Relaxed structures from a DFT study of these cases:
- an O vacancy with added F near the interface of orthorhombic Hf0.5Zr0.5O2(100) on amorphous Al2O3
- an O vacancy near the interface of orthorhombic Hf0.5Zr0.5O2(100) on amorphous Al2O3

They can include metastable forms and reference structures, such as a clean host or a free molecule. Learned potentials proposed many of the starting structures, and made any amorphous part.

A periodic cell (Al54FHf25O181Zr25, charge -1), relaxed in HSE06:
286
Lattice="11.3069 0 0 0.0483 11.343 0 0 0 24.4208" pbc="T T T"
O 7.113 3.974 -0.001
O 6.197 1.623 0.073
O 3.591 8.196 0.115
O 7.494 8.722 0.128
O 4.469 10.808 0.1
O 1.381 3.422 0.202
O 4.695 4.513 0.216
O 8.626 6.125 0.246
O 10.057 10.127 0.388
O 9.022 2.21 0.547
O 1.81 11.014 0.518
O 11.13 6.521 0.566
Zr 6.41 11.131 0.941
Zr 1.903 1.662 1.145
Zr 4.13 6.403 1.051
Zr 8.84 4.249 1.181
Zr 11.085 8.397 1.248
Hf 1.057 5.095 1.446
Hf 5.529 3.06 1.451
Hf 7.526 7.236 1.521
Hf 3.244 9.751 1.465
Hf 9.869 0.642 1.561
O 3.774 1.854 1.801
O 8.151 10.984 1.966
O 10.625 4.103 2.123
O 1.532 8.632 2.082
O 5.905 6.194 2.249
O 9.441 7.942 2.426
O 0.411 1.16 2.502
O 2.794 5.662 2.526
O 5.086 10.234 2.459
O 7.291 3.428 2.552
O 6.048 1.238 2.696
O 3.852 8.023 2.734
O 1.612 3.425 2.801
O 8.336 5.69 2.831
O 10.57 10.279 2.859
O 0.388 6.42 3.134
O 7.099 8.571 3.116
O 2.648 10.974 3.114
O 9.396 1.79 3.233
O 4.874 3.962 3.211
Zr 4.348 0.653 3.725
Zr 8.803 9.665 3.716
Zr 11.143 2.91 3.797
Zr 2.112 7.443 3.797
Zr 6.573 5.142 3.878
Hf 7.555 1.85 4.081
Hf 3.072 4.098 4.121
Hf 9.879 6.37 4.084
Hf 5.326 8.666 4.092
Hf 0.806 10.91 4.106
O 3.188 2.037 4.626
O 7.73 11.13 4.627
O 10.016 4.35 4.692
O 5.46 6.637 4.717
O 0.961 8.878 4.658
O 0.154 1.294 5.129
O 2.423 5.839 5.129
O 9.221 8.109 5.088
O 4.695 10.405 5.108
O 6.944 3.543 5.187
O 5.814 1.308 5.373
O 1.323 3.557 5.419
O 8.101 5.835 5.401
O 3.566 8.133 5.38
O 10.376 10.38 5.426
O 8.841 2.04 5.832
O 4.366 4.313 5.834
O 11.132 6.587 5.818
O 6.633 8.873 5.802
O 2.101 11.104 5.822
Zr 1.957 1.795 6.415
Zr 8.747 4.092 6.43
Zr 4.235 6.375 6.417
Zr 11.008 8.64 6.406
Zr 6.517 10.909 6.394
Hf 9.978 0.623 6.726
Hf 0.96 5.154 6.734
Hf 7.762 7.428 6.724
Hf 3.261 9.705 6.74
Hf 5.501 2.882 6.756
O 3.791 1.735 7.292
O 10.579 4 7.314
O 6.082 6.271 7.267
O 1.538 8.6 7.295
O 8.319 10.831 7.307
O 0.459 1.117 7.722
O 2.737 5.671 7.704
O 7.269 3.421 7.778
O 9.529 7.957 7.757
O 5.054 10.215 7.776
O 6.151 1.161 8.044
O 8.447 5.681 8.006
O 3.904 7.962 7.996
O 10.652 10.206 8.013
O 1.608 3.398 8.059
O 7.177 8.532 8.45
O 9.41 1.772 8.482
O 4.91 3.996 8.486
O 0.388 6.303 8.453
O 2.699 10.828 8.476
Zr 4.409 0.573 9.047
Zr 6.64 5.152 9.033
Zr 2.135 7.386 9.007
Zr 11.107 2.871 9.064
Zr 8.859 9.708 9.082
Hf 0.835 10.818 9.282
Hf 3.108 4.007 9.365
Hf 9.895 6.381 9.372
Hf 5.403 8.579 9.413
Hf 7.625 1.846 9.455
O 5.397 6.538 9.831
O 3.226 1.973 9.918
O 0.952 8.807 9.906
O 10.077 4.364 10.003
O 7.729 11.159 9.974
O 2.459 5.735 10.228
O 0.224 1.195 10.278
O 7.011 3.587 10.385
O 9.301 8.108 10.41
O 4.756 10.332 10.47
O 8.08 5.874 10.57
O 3.539 8.068 10.648
O 10.327 10.423 10.592
O 5.755 1.327 10.735
O 1.329 3.48 10.721
O 6.76 8.873 11.024
O 2.124 10.928 11.148
O 8.905 2.021 11.157
O 4.367 4.235 11.225
O 11.132 6.599 11.186
Zr 1.913 1.557 11.507
Zr 4.118 6.287 11.621
Zr 11.065 8.745 11.624
Zr 8.622 4.192 11.72
Zr 6.516 10.847 11.732
Hf 0.834 5.048 11.915
Hf 7.867 7.384 12.015
Hf 3.384 9.556 12.103
Hf 10.015 0.588 12.155
Hf 5.372 2.748 12.21
O 5.9 6.793 12.366
O 3.476 1.921 12.733
O 10.47 4.093 12.662
O 2.4 5.951 12.704
O 8.459 10.658 12.691
O 1.496 8.52 12.781
O 0.434 1.585 12.889
O 7.138 3.361 12.975
O 9.67 8.079 13.088
O 5.128 9.973 13.134
O 11.123 10.337 13.067
O 6.243 0.953 13.242
O 8.244 5.694 13.175
O 3.841 7.753 13.408
O 1.461 3.847 13.791
O 7.329 8.329 13.792
O 9.483 1.852 13.858
Al 11.038 2.905 13.884
Al 5.634 7.701 13.944
O 2.805 10.459 13.878
Al 2.144 7.162 14.034
O 4.452 3.745 14.133
Al 8.658 9.504 14.084
Al 2.932 2.839 14.159
Al 1.159 9.911 14.194
Al 7.969 2.599 14.315
O 0.381 6.308 14.389
Al 10.296 7.375 14.634
O 5.918 6.072 14.839
Al 6.399 0.35 14.882
Al 7.71 5.612 15.014
Al 4.164 10.028 14.97
Al 4.481 5.115 15.216
O 8.402 3.978 15.291
O 2.804 5.813 15.306
O 1.555 8.413 15.281
O 10.065 9.066 15.332
O 7.766 10.547 15.28
Al 1.061 4.908 15.371
O 5.223 8.616 15.43
O 6.998 1.841 15.541
O 2.312 2.06 15.508
O 11.041 3.641 15.527
O 9.069 6.641 15.58
O 0.725 10.978 15.631
O 4.968 0.042 15.795
Al 1.563 0.926 16.512
O 3.202 9.975 16.51
Al 9.62 3.742 16.568
Al 10.985 9.948 16.588
Al 2.18 8.665 16.947
O 4.43 4.765 16.951
O 7.366 5.59 16.983
Al 5.971 8.315 16.975
Al 8.161 10.211 16.978
Al 7.331 1.97 17.24
O 1.219 5.213 17.194
O 7.726 8.502 17.23
O 9.079 2.226 17.35
Al 8.775 6.661 17.385
Al 2.946 5.657 17.521
O 9.756 10.791 17.474
Al 4.268 11.086 17.491
O 7.257 0.242 17.746
O 9.79 5.032 17.684
F 5.528 6.874 17.735
O 0.365 1.345 17.779
Al 6.017 4.815 17.831
O 2.999 7.397 17.791
O 0.71 9.203 17.819
O 2.713 0.691 17.855
O 5.275 9.563 17.961
O 6.404 3.096 18.108
O 10.269 7.288 18.179
Al 10.028 1.063 18.377
Al 11.301 5.775 18.456
O 4.999 0.43 18.998
Al 1.562 1.139 19.176
O 3.113 5.392 19.34
Al 11.298 8.311 19.276
Al 6.779 0.152 19.435
O 1.091 6.937 19.449
O 5.852 4.981 19.601
Al 4.925 9.232 19.635
O 1.62 2.909 19.749
O 10.204 2.177 19.832
O 7.987 6.69 19.83
Al 2.94 7.258 19.754
O 3.145 9.241 19.818
O 8.857 0.226 19.908
O 10.767 4.861 19.983
O 4.916 7.548 20.044
O 0.475 11.204 19.977
O 9.788 8.879 20.192
O 4.401 2.868 20.331
Al 6.247 3.372 20.312
O 8.106 3.723 20.296
Al 3.014 3.926 20.259
Al 9.013 5.182 20.317
O 6.839 1.615 20.418
Al 6.24 6.469 20.351
O 6.346 10.074 20.357
O 2.678 0.589 20.515
Al 4.346 1.123 20.46
Al 0.049 3.291 20.464
Al 8.609 2.004 20.653
Al 1.997 10.269 20.733
Al 10.239 10.567 20.673
O 0.776 8.96 20.965
Al 8.85 7.718 21.215
O 9.192 6.039 21.83
O 2.931 7.223 21.828
O 4.937 0.339 21.968
O 2.466 4.333 21.956
O 6.331 6.292 22.1
O 7.681 8.745 22.054
Al 6.262 10.341 22.113
O 0.188 2.804 22.166
O 6.188 3.57 22.204
O 8.713 2.119 22.432
Al 0.23 8.153 22.42
O 2.737 10.133 22.411
O 10.253 10.618 22.419
O 0.404 6.396 22.499
O 5.244 8.947 22.593
Al 2.066 5.937 22.669
Al 3.538 8.584 22.804
Al 1.762 3.017 22.946
O 9.834 8.071 22.954
Al 3.592 0.161 23.127
Al 6.531 7.821 23.128
Al 7.191 2.539 23.299
O 2.707 1.637 23.407
Al 6.028 5 23.379
Al 10.059 6.051 23.435
Al 8.806 9.618 23.427
O 7.389 10.901 23.386
Al 10.165 2.508 23.464
O 0.788 8.983 23.838
Al 0.22 10.717 23.815
O 10.056 4.258 23.855
O 11.142 1.122 24.243
O 2.399 5.849 24.391
O 5.918 6.716 24.367

A periodic cell (Al54FHf25O181Zr25, charge -1), relaxed in HSE06:
286
Lattice="11.3069 0 0 0.0483 11.343 0 0 0 24.4208" pbc="T T T"
O 7.1 3.958 0.002
O 6.173 1.609 0.077
O 7.541 8.668 0.106
O 4.461 10.812 0.099
O 1.344 3.395 0.154
O 4.697 4.5 0.232
O 8.617 6.105 0.167
O 3.63 8.203 0.183
O 10.07 10.058 0.406
O 11.128 6.452 0.532
O 9.008 2.189 0.557
O 1.79 10.998 0.553
Zr 6.406 11.123 0.934
Zr 1.895 1.657 1.117
Zr 8.855 4.243 1.136
Zr 4.138 6.39 1.058
Zr 11.102 8.303 1.235
Hf 1.074 5.064 1.403
Hf 5.527 3.054 1.455
Hf 7.552 7.212 1.494
Hf 3.234 9.762 1.482
Hf 9.873 0.606 1.562
O 3.765 1.84 1.804
O 8.142 10.962 1.971
O 10.634 4.077 2.093
O 1.53 8.63 2.093
O 5.922 6.19 2.23
O 9.44 7.928 2.423
O 0.416 1.152 2.501
O 7.294 3.426 2.546
O 2.789 5.657 2.526
O 5.084 10.235 2.469
O 6.05 1.235 2.701
O 1.622 3.413 2.781
O 8.359 5.675 2.798
O 3.848 8.019 2.763
O 10.545 10.298 2.896
O 0.378 6.441 3.098
O 7.091 8.554 3.098
O 2.652 10.961 3.148
O 9.399 1.781 3.229
O 4.876 3.965 3.211
Zr 4.347 0.652 3.724
Zr 8.778 9.659 3.7
Zr 11.143 2.904 3.77
Zr 2.107 7.444 3.79
Zr 6.587 5.141 3.854
Hf 7.56 1.853 4.067
Hf 3.069 4.101 4.107
Hf 9.882 6.378 4.065
Hf 5.324 8.665 4.087
Hf 0.799 10.911 4.109
O 3.196 2.042 4.635
O 7.734 11.13 4.635
O 10.022 4.353 4.673
O 5.461 6.632 4.704
O 0.966 8.881 4.669
O 0.158 1.301 5.132
O 2.423 5.841 5.123
O 9.226 8.114 5.086
O 4.7 10.408 5.123
O 6.949 3.546 5.171
O 5.817 1.31 5.375
O 1.325 3.562 5.407
O 8.104 5.841 5.377
O 3.57 8.136 5.397
O 10.396 10.382 5.462
O 8.849 2.043 5.83
O 4.362 4.317 5.832
O 11.142 6.591 5.805
O 6.643 8.879 5.797
O 2.104 11.113 5.842
Zr 1.96 1.802 6.405
Zr 8.758 4.095 6.405
Zr 4.24 6.377 6.405
Zr 11.021 8.643 6.406
Zr 6.521 10.914 6.389
Hf 9.988 0.632 6.727
Hf 5.501 2.889 6.739
Hf 0.971 5.161 6.718
Hf 7.776 7.435 6.704
Hf 3.269 9.714 6.744
O 3.79 1.741 7.309
O 10.591 4.007 7.304
O 6.091 6.283 7.25
O 1.543 8.619 7.31
O 8.321 10.848 7.322
O 0.467 1.129 7.73
O 7.267 3.43 7.744
O 2.74 5.686 7.697
O 9.535 7.967 7.758
O 5.062 10.222 7.798
O 6.151 1.17 8.042
O 8.463 5.687 7.978
O 3.91 7.974 8.007
O 10.65 10.219 8.049
O 1.622 3.409 8.057
O 0.399 6.318 8.443
O 7.185 8.536 8.443
O 9.421 1.794 8.479
O 4.914 4.005 8.48
O 2.709 10.833 8.504
Zr 11.124 2.882 9.049
Zr 6.648 5.17 9
Zr 2.142 7.396 9.008
Zr 4.404 0.597 9.053
Zr 8.855 9.72 9.085
Hf 9.903 6.4 9.345
Hf 0.844 10.826 9.296
Hf 7.627 1.856 9.416
Hf 3.117 4.014 9.366
Hf 5.405 8.592 9.402
O 5.405 6.551 9.816
O 3.218 1.984 9.949
O 0.971 8.828 9.926
O 10.084 4.38 9.987
O 7.744 11.184 9.984
O 2.491 5.751 10.223
O 0.225 1.207 10.284
O 7.067 3.604 10.318
O 9.332 8.127 10.407
O 8.086 5.902 10.535
O 4.772 10.347 10.508
O 10.334 10.442 10.644
O 5.761 1.359 10.725
O 1.323 3.506 10.729
O 3.561 8.079 10.665
O 6.824 8.914 10.992
O 8.912 2.021 11.159
O 4.401 4.241 11.221
O 11.15 6.628 11.16
O 2.142 10.944 11.203
Zr 1.877 1.576 11.527
Zr 8.633 4.166 11.644
Zr 4.144 6.287 11.616
Zr 11.092 8.766 11.649
Zr 6.531 10.868 11.706
Hf 0.806 5.08 11.915
Hf 7.908 7.429 11.953
Hf 3.416 9.551 12.125
Hf 10.007 0.603 12.183
Hf 5.32 2.729 12.244
O 5.935 6.865 12.318
O 10.455 4.106 12.631
O 2.418 5.915 12.701
O 8.45 10.681 12.731
O 3.407 1.98 12.767
O 1.543 8.542 12.775
O 0.383 1.628 12.922
O 7.109 3.372 12.946
O 8.341 5.713 13.08
O 9.693 8.109 13.111
O 11.15 10.35 13.122
O 6.102 0.903 13.225
O 5.24 9.784 13.168
O 3.848 7.715 13.428
O 7.425 8.238 13.843
O 9.418 1.956 13.892
Al 10.954 2.96 13.918
O 1.362 3.874 13.87
Al 5.662 7.799 13.883
O 2.894 10.406 13.936
Al 2.15 7.159 14.001
O 4.438 3.772 14.129
Al 8.693 9.504 14.1
Al 2.887 2.916 14.191
O 0.323 6.37 14.218
Al 1.217 9.889 14.225
Al 7.911 2.717 14.357
Al 7.731 5.768 14.743
O 5.97 6.074 14.744
Al 10.233 7.363 14.702
Al 6.39 0.302 14.854
Al 4.213 9.884 15.052
Al 4.533 5.162 15.177
Al 0.867 5.017 15.277
O 2.804 5.783 15.288
O 1.594 8.362 15.289
O 7.786 10.534 15.292
O 8.081 4.144 15.389
O 10.079 9.047 15.394
O 7.001 1.787 15.492
O 2.324 2.088 15.527
O 10.782 3.864 15.523
O 5.326 8.507 15.49
O 9.025 6.566 15.716
O 0.809 10.932 15.682
O 5.046 11.285 15.812
Al 1.665 0.903 16.519
Al 9.369 4.032 16.627
O 3.263 9.808 16.578
Al 11.051 9.913 16.634
O 4.476 4.927 16.923
O 0.935 5.66 16.903
Al 6.191 8.144 16.998
Al 2.218 8.503 16.99
Al 8.242 10.306 16.989
Al 7.351 1.992 17.184
O 9.104 2.343 17.209
Al 2.803 5.592 17.254
O 7.938 8.62 17.344
O 6.71 6.468 17.367
O 9.854 10.904 17.453
Al 4.335 10.953 17.499
O 7.355 0.311 17.789
O 2.786 0.578 17.844
O 0.502 1.404 17.762
Al 5.992 4.875 17.844
Al 8.626 6.856 17.766
O 3.124 7.246 17.827
O 0.708 9.038 17.831
O 6.439 3.213 17.866
O 5.419 9.42 17.92
O 8.898 5.034 17.983
Al 10.137 1.236 18.132
O 10.379 6.954 18.483
O 2.207 4.632 18.629
Al 0.544 5.644 18.668
O 5.059 0.255 19.005
Al 1.653 1.01 19.208
Al 0.073 8.19 19.37
Al 6.897 0.103 19.497
O 5.933 4.979 19.593
O 1.345 6.936 19.603
Al 5.019 9.282 19.605
O 10.109 2.008 19.747
O 10.871 4.599 19.745
O 7.985 6.833 19.709
O 3.236 9.199 19.837
Al 9.103 5.116 19.913
Al 3.135 7.307 19.883
O 5.057 7.567 19.904
O 1.615 2.613 19.988
O 0.533 11.14 20
Al 2.905 3.914 20.117
O 9.858 8.886 20.143
O 8.671 0.111 20.178
O 4.379 2.881 20.23
O 6.74 1.659 20.34
O 8.125 3.694 20.329
F 3.624 5.59 20.284
Al 6.323 6.478 20.334
Al 4.444 1.123 20.418
Al 11.317 3.066 20.439
Al 6.228 3.417 20.403
O 6.4 10.041 20.404
O 2.816 0.45 20.492
Al 8.535 1.95 20.66
Al 10.229 10.571 20.671
Al 2.055 10.202 20.77
O 0.837 8.9 21.005
Al 8.918 7.687 21.123
O 9.346 5.986 21.536
O 2.359 4.269 21.918
O 2.991 7.277 21.94
O 5.005 0.363 21.983
O 7.764 8.701 22.042
O 6.428 6.272 22.074
Al 6.302 10.337 22.137
O 0.075 2.68 22.161
O 6.133 3.563 22.233
O 8.637 2.055 22.442
Al 0.294 8.09 22.448
O 10.294 10.543 22.432
O 0.459 6.337 22.483
O 2.774 10.121 22.453
Al 2.128 5.889 22.638
O 5.303 8.933 22.618
Al 1.684 2.954 22.875
O 9.879 7.967 22.924
Al 3.599 8.609 22.892
Al 3.628 0.179 23.095
Al 6.597 7.792 23.106
Al 7.153 2.527 23.309
Al 10.051 5.992 23.275
O 2.666 1.602 23.39
Al 6.03 5.011 23.388
Al 8.851 9.558 23.406
O 7.413 10.86 23.429
Al 10.102 2.446 23.457
O 10.001 4.219 23.786
Al 0.229 10.666 23.838
O 0.816 8.935 23.869
O 11.107 1.071 24.257
O 5.905 6.694 24.326
O 2.429 5.829 24.383
